DFT results

Crystal, Symmetry, Case, Functional, Result
tetragonal plutonium diselenide, "P4/nmm, tetragonal", (001)-plane biaxial strain: +1.5%, DFT-PBEsol, volume 22.4 Å³/atom
trigonal SnHf₂S₄Se₂, "P3m1, trigonal", (0001)-plane biaxial strain: +0.75%, r2SCAN+D3(BJ), strain normal to the (0001) plane -0.402 %